Simulation summary

r2SCAN run on Bi8 In3 Ir1 O28 Sb1 Ta3(1-10) slab (P1, triclinic) (remark: may be polar) finished: surface energy per unit area = 0.93 J m-2
r2SCAN+rVV10 run on Ag8 Ba3 S16 Si4 Sr1(100) slab (F222, orthorhombic) finished: surface energy per unit area = 0.50 J m-2
r2SCAN run on ZrSb2O7 (C2/c), (110) surface finished: surface energy per unit area = 0.97 J m-2
r2SCAN run on Na2 O12 Sn2 W3(111) slab (I2_13, cubic) (remark: perhaps lowered by a distortion) finished: surface energy per unit area = 0.37 J m-2
r2SCAN run on Ca2IrSi3 (P6/mmm), (10-12) surface finished: surface energy per unit area = 1.17 J m-2
r2SCAN run on Sr16Bi8Sc6InRhO48 (P-1), (1-10) surface (remark: may be polar) finished: surface energy per unit area = 1.19 J m-2
r2SCAN+rVV10 run on O17 Sr7 V4(11-20) slab (R-3m, rhombohedral) finished: surface energy per unit area = 0.75 J m-2
r2SCAN run on orthorhombic WO2(011) slab (Pnma, orthorhombic) finished: surface energy per unit area = 1.75 J m-2
r2SCAN run on Gd8Si4O19 (P21), (10-2) surface finished: surface energy per unit area = 0.89 J m-2
r2SCAN run on Mo1 N3 Ti1 V1(21-30) slab (P-62c, hexagonal) finished: surface energy per unit area = 3.17 J m-2
r2SCAN run on Ba2Al2Si2O8Te (R-3), (10-11) surface finished: surface energy per unit area = 0.79 J m-2
r2SCAN run on In1 La1 N2(101) slab (Pnma, orthorhombic) finished: surface energy per unit area = 1.14 J m-2